Calculated properties

Within HSE06, Cs2UO4 (space group Cmmm, No. 65) (+2% [100] uniaxial strain) is found to have an atomic volume of 27.1 A^3/atom. VMo4S4Se6 (space group P3m1, No. 156) was studied in r2SCAN+rVV10 (remark: doubtful), where its E_f equals -0.67 eV/atom. Rb4F3Br (space group Pmmm, No. 47) was studied in SOGGA11, where its atomic volume equals 37.9 A^3/atom. VMnFe (space group P4/nmm) was studied in MACE-MPA-0 (machine-learned potential), where its elastic tensor component C44 equals 88.30 GPa, its polycrystalline Poisson's ratio ν (Hill average) equals 0.300, its longitudinal acoustic velocity (polycrystalline average) equals 6.362 km s⁻¹, its polycrystalline shear wave velocity equals 3.398 km s⁻¹ and its Θ_D (elastic) equals 492.0 K. Within r2SCAN, Ca3V2O6 (space group R-3c, No. 167) is found to have a density ρ of 4.079 g/cm3, an average nearest-neighbor distance of 2.076 Å, a cell parameter a of 9.188 Å, a c-axis length of 10.63 Å and a mean distance between the vanadium site and the 6 closest atoms of 2.027 Å. LaAgSb (space group P6_3/mmc, No. 194) was studied in HSE06, where its B_0 equals 64 GPa. VRe2 (space group Fd-3m, No. 227) was studied in r2SCAN, where its net magnetization equals 0.54 Bohr magnetons per atom. Ba4Zr3S10 (space group I4/mmm, No. 139) was studied in PBEsol, where its atomic volume equals 25.6 A^3/atom. Within HSE06, Sr3NiN2O (space group P4/mmm, No. 123) (+1.5% (001) biaxial strain) is found to have a theoretical band gap of 2.57 eV. Within vdW-DF2, chalcopyrite CdSiAs2 (-2.25% (100) biaxial strain) is found to have a directionally averaged hole effective mass (harmonic mean) of 0.101 m_e. AgCuHgGeTe4 (space group P1) was studied in r2SCAN (remark: doubtful: it includes the strain energy of another functional's geometry), where its E_f equals -0.11 eV/atom. FeCo2Ga4 (space group I4/mmm, No. 139) (+2.4% (001) biaxial strain) was studied in OFR2 (remark: doubtful), where its net magnetization equals 0.01 Bohr magnetons per atom. KAt (space group Fm-3m, No. 225) was studied in MS-B86bl, where its E_f equals -1.58 eV/atom. VSe (space group Cmcm, No. 63) was studied in r2SCAN, where its cell parameter a equals 3.842 Å, its lattice parameter b equals 6.371 Å, its c-axis length equals 6.035 Å, its density ρ equals 5.841 g/cm3 and its average nearest-neighbor distance equals 2.637 Å. Ba5TaSb3O15 (space group P3m1, No. 156) was studied in r2SCAN, where its atomic volume equals 14.4 A^3/atom. Within PBEsol+SOC, V6NiBi2 (space group P-62m, No. 189) (in the unit cell of Ti6NiBi2) is found to have a mean density of states in a window of roughly ±0.2 eV centred on E_F of 1.389 states/eV per atom, a largest local spin magnetic moment μ_spin of 0.080 Bohr magnetons and a magnitude of the largest atomic orbital magnetic moment of 0.004 Bohr magnetons.